Simulation summary

Compound, Space group, System, Theory, Remark, Theoretical minimum direct band gap [eV], expt.
silver aluminum selenide AgAlSe2, "R-3m, rhombohedral", "(10-10) surface, 6.4 Å film", WC, doubtful: the gap is so narrow that the bands may be crossed or inverted, 0.083, "bulk AgAlSe2 (chalcopyrite, I-42d): band gap 2.55 eV"
ScInS3, P21/m, -, r2SCAN+rVV10, -, 2.117, -
sodium silver carbide NaAgC2, "P4/mmm, tetragonal", "(1 1 0) surface, 10.5 Å film", HSE06, -, 3.171, -
Na6OTe2(10-10) slab, "P-3m1, trigonal", 17.6 Å film, HSE12s, -, 2.063, -
magnesium bismuth nitride Mg2BiN, "R-3m, rhombohedral", "(11-20) surface, 6.6 Å film", HSE06, -, 0.513, -
ordered In0.2Ga0.8As, "I-4m2, tetragonal", -, r2SCAN+rVV10, -, 0.712, "In0.2Ga0.8As (alloy, F-43m): band gap 1.13 eV (film, 300 K, direct, epitaxial single crystal on (100) GaAs, n = 1e17 to 1e18 cm-3, electroreflectance)"
Ba4SbTe2Cl(1 0 0) slab, "I4/mmm, tetragonal", 10.3 Å film, HSE06, -, 1.291, -
Ag2HgSI2, "Cmc2_1, orthorhombic", -, r2SCAN, -, 1.710, -